DFT results

With r2SCAN, we obtain for interstitial H at the C54-TiSi2(001)/N-terminated TiN(111) coincidence interface (most stable interstitial site, one solute atom per 1.38 nm², matched at 7:19 surface cells, rotated by 4.2°, TiN strained by -3.1% and -3.6%, with a the shortest axis and c the longest) (remark: not checked against measurements; an idealized interface, with no sites tried inside the TiN) a segregation energy from an interstitial site in bulk TiSi2 (negative if bound) of -0.42 eV.